[DFT-LDA] MnPd₂Pt (P4/mmm, No. 123) (remark: doubtful): mean Fermi velocity = 2.951 10⁵ m/s
[DFT (PBEsol)] AgHg₃ (Pmm2, No. 25), fixed Au₃Ag cell (remark: doubtful): mean Fermi velocity = 12.53 10⁵ m/s
[rev-vdW-DF2] InW₃ (P4/mmm, No. 123) (remark: doubtful): mean Fermi velocity = 4.188 10⁵ m/s
[MS-B86bl] TaNbN2 (P-3m1), +0.75% biaxial strain in the (11-20) plane (remark: doubtful): mean Fermi velocity = 4.535 10⁵ m/s